RhSn₄ [C2/m, no. 12]
functional: r²SCAN
magnetic moment: 0.00 μB per atom

Ba₂Ti₂Nb₃O₉ [P4/mmm, no. 123]
functional: r²SCAN
magnetic moment: 0.00 μB per atom

Ba₂EuTaO₆ [R3̄, no. 148]
functional: r²SCAN
magnetic moment: 0.60 μB per atom

Sr₃Fe₂O₄Cl₂ [I4/mmm, no. 139]
functional: r2SCAN+U
magnetic moment: 0.00 μB per atom